Simulation summary

wurtsalt ZrZnN₂ by G0W0 with spin-orbit coupling -> calculated bandgap 3.13 eV
TcTi₃ (Immm) by r2SCAN -> modulus of elasticity in shear 72 GPa, modulus of elasticity 187 GPa
Au₁₃Li₃ (Amm2) by anisotropic Eliashberg theory in r²SCAN -> superconducting transition temperature from anisotropic Eliashberg theory with the r2SCAN functional 0.0 K
ZnAg₃Ba₃ (C2/m) by r2SCAN -> net spin moment 0.00 μB/atom
Ti₆CN (P3̄1c) by r²SCAN, from the optical spectrum -> intraband plasma frequency 1.78 eV
Sb3SiSe6 (R3) by rev-vdW-DF2 -> ρ_calc 5.04 g/cm³, ΔE vs. competing phases 165 meV per atom, electronic density of states at the Fermi level N(E_F) 0.29 per eV per atom
ordered TiSn₀.₅Si₁.₅ (Pmmn) by r2SCAN -> B_0 111 GPa
BaZn2O3 (Cmc21) by r²SCAN+rVV10 -> E_f -2.09 eV/atom
AlSc₃O₆ (R3̄) by r2SCAN -> calculated lowest direct bandgap 5.04 eV
Sc₄Te₃ (I4̄3d) by r2SCAN -> E_f -1.07 eV/atom
Ba2CuS3 (Cmcm) by r2SCAN -> modulus of elasticity in shear 19 GPa, modulus of elasticity 49 GPa
Ga₂Cu₂TeS₃ (C2) by r2SCAN -> κ_L along the highest-κ direction at 300 K (r2SCAN, BTE) 8.55 W m⁻¹ K⁻¹
Ga₂BeO₄ (Pnma) by r²SCAN+U -> a-axis lattice thermal conductivity κ_lat at 300 K (r2SCAN+U, phonon BTE) 7.25 W m⁻¹ K⁻¹, lattice thermal conductivity along the b axis at 300 K (BTE, r2SCAN+U) 10.92 W m⁻¹ K⁻¹, κ_ph ∥ c (300 K, BTE, r2SCAN with Hubbard U) 14.20 W m⁻¹ K⁻¹, maximum directional κ_L at 300 K from the r2SCAN+U phonon Boltzmann transport equation 14.20 W m⁻¹ K⁻¹, mean free path at which the normalized cumulative κ_ph reaches 0.5 at 300 K in r²SCAN+U BTE calculations 54.8 nm, r2SCAN+U BTE mean phonon thermal conductivity at 300 K neglecting phonon-isotope scattering 10.92 W m⁻¹ K⁻¹
AlLiTe₂ (I4̄2d) by Boltzmann equation in r²SCAN+rVV10 -> wave-like tunneling fraction of the lattice thermal conductivity at 300 K from the Boltzmann transport equation with r2SCAN 1.51 %, ratio of κ_L in the most conductive direction to that in the least conductive at 300 K (Boltzmann transport, r²SCAN) 1.35, κ_lat along the lowest-conductivity axis (T = 300 K, BTE, r²SCAN) 5.65 W m⁻¹ K⁻¹, mean phonon Γ/ω at 300 K (r2SCAN BTE) 1.03 %, r²SCAN+rVV10 κ_l,avg at T = 300 K 6.3 W m⁻¹ K⁻¹
CdBa₂As₂ (Cmc2₁) by r2SCAN -> modulus of elasticity in shear 22 GPa, modulus of elasticity 56 GPa
TiNbC2 (R-3m), spin-orbit: if heavy by r2SCAN -> line resistivity at 8 nm linewidth and 300 K (square cross-section, r2SCAN with any spin-orbit coupling correction) 32.7 uOhm cm